Computed values

According to HSE06, UGe3 (space group Pm-3m) has a density of states within about 0.2 eV of the Fermi level of 0.642 states/eV per atom, a mean Fermi velocity of 4.540 10⁵ m/s, an elastic constant C11 of 104.6 GPa, an elastic constant C12 of 126.2 GPa and an elastic constant C44 of -5.64 GPa.
At the SCAN level, NbIr (space group P4/mmm) shows a density of states within about 0.2 eV of the Fermi level of 0.737 states/eV per atom and a mean Fermi velocity of 6.563 10⁵ m/s.
According to r2SCAN+rVV10, WTe₂ (space group P6₃mc) (on the lattice of PtTe2) (remark: doubtful: the average over energy may be far from the value at the Fermi level itself, and can even change the other way) has a density of states within about 0.2 eV of the Fermi level of 0.636 states/eV per atom.
According to WC, CoPdSn2 (space group P-3m1) has a density of states within about 0.2 eV of the Fermi level of 0.579 states/eV per atom and a mean Fermi velocity of 6.153 10⁵ m/s.
At the LDA level, TaK₂Cl₆ (space group Fm-3m) (+1% biaxial strain in the (110) plane) shows a density of states within about 0.2 eV of the Fermi level of 0.949 states/eV per atom.
At the r2SCAN+SOC level, YLa₂O₂ (space group I4/mmm) shows a density of states within about 0.2 eV of the Fermi level of 1.020 states/eV per atom.
At the r2SCAN level, ZrHf₂O (space group Cc) shows a density of states within about 0.2 eV of the Fermi level of 0.304 states/eV per atom, a shear modulus (Hill average) of 78.24 GPa, a Young's modulus (Hill average) of 200.3 GPa, a Poisson's ratio (Hill average) of 0.280, a longitudinal speed of sound in a polycrystal of 4.811 km/s and a transverse speed of sound in a polycrystal of 2.660 km/s.
According to HSE06, Ni₃CoFe (space group Imm2) has a density of states within about 0.2 eV of the Fermi level of 0.346 states/eV per atom, a spin polarisation near the Fermi level of -39.78 % and a largest spin moment on one atom of 3.263 μB.
According to r2SCAN, Au₄Ti (space group I4/m) (+1% uniaxial strain along [100]) has a density of states within about 0.2 eV of the Fermi level of 0.638 states/eV per atom.
According to r2SCAN, PbCoLaN (space group P4/nmm) has a density of states within about 0.2 eV of the Fermi level of 0.350 states/eV per atom, a spin polarisation near the Fermi level of -6.63 % and a largest spin moment on one atom of 1.566 μB.
According to rSCAN, TiTaNbCo (space group F-43m) has a density of states within about 0.2 eV of the Fermi level of 1.021 states/eV per atom.
At the r2SCAN level, Cu₂NiFe (space group I-4m2) shows a density of states within about 0.2 eV of the Fermi level of 0.639 states/eV per atom, a mean Fermi velocity of 3.281 10⁵ m/s, a spin polarisation near the Fermi level of -56.36 %, a largest spin moment on one atom of 3.210 μB and an orbital moment of the most magnetic element of 0.061 μB.
At the rSCAN level, Re3Ir (space group Pm-3m) shows a density of states within about 0.2 eV of the Fermi level of 0.702 states/eV per atom and a mean Fermi velocity of 5.787 10⁵ m/s.
At the HSE06 level, CrB₂ (space group R-3m) (-2.4% biaxial strain in the (10-10) plane) shows a density of states within about 0.2 eV of the Fermi level of 0.196 states/eV per atom.
According to OFR2, Pt₃V₂ (space group Immm) (-1.5% biaxial strain in the (100) plane) has a density of states within about 0.2 eV of the Fermi level of 0.839 states/eV per atom.
According to AM05, Cd₂CaSrO₄ (space group I4/mmm) has a density of states within about 0.2 eV of the Fermi level of 0.091 states/eV per atom.
According to r2SCAN, Al₃U (space group Pm-3m) (+2.25% uniaxial strain along [001], other dimensions held) (remark: not the ground state) has a density of states within about 0.2 eV of the Fermi level of 0.648 states/eV per atom, a spin polarisation near the Fermi level of 37.38 %, a largest spin moment on one atom of 2.253 μB, an energy relative to the unstrained cell of 4.996 meV/atom and a uniaxial stress, positive in tension of 3.630 GPa.
According to r2SCAN, Cr3Rh4 (space group I4/mmm) has a density of states within about 0.2 eV of the Fermi level of 0.921 states/eV per atom.
At the BLYP level, Ga₂ZnPtBa (space group I-4m2) shows a density of states within about 0.2 eV of the Fermi level of 0.534 states/eV per atom.
At the AM05 level, GaCdNi₄Ti₂ (space group P4/mmm) (on the lattice of Ti2Ni4InGa) shows a density of states within about 0.2 eV of the Fermi level of 1.144 states/eV per atom.
According to LDA, Al₃Fe₄Ge (space group P4/mmm) has a density of states within about 0.2 eV of the Fermi level of 1.081 states/eV per atom, a spin polarisation near the Fermi level of -26.82 % and a largest spin moment on one atom of 0.551 μB.
At the HSE06 level, Pt₂NbLi (space group P4/mmm) (+2% biaxial strain in the (001) plane, other dimensions held) shows a density of states within about 0.2 eV of the Fermi level of 0.439 states/eV per atom and a mean Fermi velocity of 7.611 10⁵ m/s.
At the PBEsol level, Bi₂FeZr₆ (space group P-62m) shows a density of states within about 0.2 eV of the Fermi level of 1.014 states/eV per atom, a shear modulus (Hill average) of 58.99 GPa, a Young's modulus (Hill average) of 151.0 GPa, an elastic constant C11 of 188.8 GPa, an elastic constant C12 of 89.59 GPa and an elastic constant C13 of 73.35 GPa.
According to r2SCAN, Al₅Rh₂Ti (space group Cm) (-0.8% uniaxial strain along [001]) has a density of states within about 0.2 eV of the Fermi level of 0.474 states/eV per atom, an energy relative to the unstrained cell of 0.474 meV/atom and a uniaxial stress, positive in tension of -1.345 GPa.